Simulation summary

rhombohedral Bi1 Li2 Nb1 O6(112̄0) slab (R3̄), 5.3 Å film
functional: DFT-PBE
surface energy per unit area: 0.74 J/m2

orthorhombic Hf1 O8 Ti2 Zr1 (Imm2), Bi replacing Ti (Bi_{Ti}) (site 2 of 2), 1 in 6
functional: DFT-PBEsol
remark: doubtful
M_tot per cell: 0.332 μ_B
largest on-site spin moment: 0.064 μ_B

C54 titanium disilicide(001) slab, 8.5 Å film
functional: DFT-PBEsol
electronic density of states near the Fermi level (within about 0.2 eV): 0.737 states/eV per atom

trigonal C2 Si1 Ti1 (P3m1), Ta replacing Ti (Ta_{Ti}) (site 3 of 4), 1 in 12
functional: SevenNet-l3i5 (machine-learned potential)
ΔE_sub: 0.35 eV

SnGeSi4O12 (C222)
functional: rigid-ion Morse (force field)
volume per atom: 15.8 Å3/atom

NbW2 (Fmmm), (010) surface, 9.1 Å film
functional: DFT-PBE
mean NN distance: 2.730 angstrom
slab thickness d between the centres of the outermost atoms: 6.886 angstrom
shortest interatomic distance d_min: 2.697 angstrom

dhcp aluminium(101̄0) slab (P6₃/mmc), 12.4 Å film
functional: DFT-PBE
remark: doubtful
electronic density of states near the Fermi level (within about 0.2 eV): 0.377 states/eV per atom

In6PNAs2Sb2 (P1)
functional: DFT-PBE
volume per atom: 28.3 Å3/atom